## Th₄B₂C₅ in C2/m, no. 12
r2SCAN, from the Fermi surface results
mean intraband plasma frequency: 1.61 eV

## Zr₂PS in R3m, no. 160
r2SCAN, from the Fermi surface results
mean intraband plasma frequency: 4.23 eV

## Nb₂Si in I4/mcm, no. 140
r2SCAN, from the Fermi surface results
mean intraband plasma frequency: 3.23 eV

## Ba₅SbTe₂I₂ in C2/m, no. 12
r2SCAN+rVV10, from the Fermi surface results
mean intraband plasma frequency: 2.30 eV

## PdAl in P213
r2SCAN, from the Fermi surface results
mean intraband plasma frequency: 4.18 eV

## Co₂CuGe₂ in Pmma, no. 51
r2SCAN, from the Fermi surface results
mean intraband plasma frequency: 4.73 eV

## AuGeTe in P2₁3, no. 198
r2SCAN+rVV10, from the Fermi surface results
mean intraband plasma frequency: 3.63 eV

## MoAl₃ in Immm, no. 71
r2SCAN, from the Fermi surface results
mean intraband plasma frequency: 3.03 eV

## Y₂AgHg in Fm3̄m, no. 225
r2SCAN, from the Fermi surface results
mean intraband plasma frequency: 4.38 eV

## ScZr3N4 in Pm-3m
r2SCAN, from the Fermi surface results
mean intraband plasma frequency: 7.64 eV

## WGe₂ in Pnma, no. 62
r2SCAN, from the Fermi surface results
mean intraband plasma frequency: 1.63 eV

## LaTe₃ in Cmcm, no. 63
r2SCAN, from the Fermi surface results
mean intraband plasma frequency: 5.69 eV

## TiMo₃ in Immm, no. 71
r2SCAN, from the Fermi surface results
mean intraband plasma frequency: 6.05 eV

## Hf₃Zn₅ in Cmcm, no. 63
r2SCAN+rVV10, from the Fermi surface results
mean intraband plasma frequency: 3.42 eV

## ScZr₄Te₈ in R3̄m, no. 166
r2SCAN, from the Fermi surface results
mean intraband plasma frequency: 3.11 eV

## B2 ScIr in Pm3̄m, no. 221
r2SCAN, from the Fermi surface results
mean intraband plasma frequency: 3.57 eV

## Ni₃N in P6₃22, no. 182
r2SCAN, from the Fermi surface results
mean intraband plasma frequency: 3.03 eV

## SmTi₄N₆ in Cmcm, no. 63
r2SCAN, from the Fermi surface results
mean intraband plasma frequency: 2.52 eV

## Li₂Cu₃Ge in R3̄m, no. 166
r2SCAN, from the Fermi surface results
mean intraband plasma frequency: 6.07 eV

## Rh₃Pb₂S₂ in C2/m, no. 12
r2SCAN+rVV10, from the Fermi surface results
mean intraband plasma frequency: 2.25 eV

## CoAl6Ge2 in P-62m
r2SCAN+rVV10, from the Fermi surface results
mean intraband plasma frequency: 4.93 eV

## YNb₂O₆ in C2/m, no. 12
r2SCAN+rVV10, from the Fermi surface results
mean intraband plasma frequency: 1.46 eV

## NaPb₄S₅ in I4/m, no. 87
r2SCAN+rVV10, from the Fermi surface results
mean intraband plasma frequency: 2.77 eV

## SbTe in P3̄m1, no. 164
r2SCAN, from the Fermi surface results
mean intraband plasma frequency: 0.45 eV

## SrRh₃As₂ in C2/m, no. 12
r2SCAN, from the Fermi surface results
mean intraband plasma frequency: 2.32 eV

## Hf₂Au in I4/mmm, no. 139
r2SCAN, from the Fermi surface results
mean intraband plasma frequency: 3.80 eV

## Ti₃Ge in I4̄, no. 82
r2SCAN, from the Fermi surface results
mean intraband plasma frequency: 1.47 eV

## Nb₄Ru in C2/m, no. 12
r2SCAN, from the Fermi surface results
mean intraband plasma frequency: 5.88 eV

## YPt₂Ge in Pnma, no. 62
r2SCAN, from the Fermi surface results
mean intraband plasma frequency: 2.68 eV

## HfTaC₂ in R3̄m, no. 166
r2SCAN, from the Fermi surface results
mean intraband plasma frequency: 6.43 eV

## NbO in Pm3̄m, no. 221
r2SCAN, from the Fermi surface results
mean intraband plasma frequency: 5.25 eV

## Nb₂PdTe₆ in C2/m, no. 12
r2SCAN+rVV10, from the Fermi surface results
mean intraband plasma frequency: 1.93 eV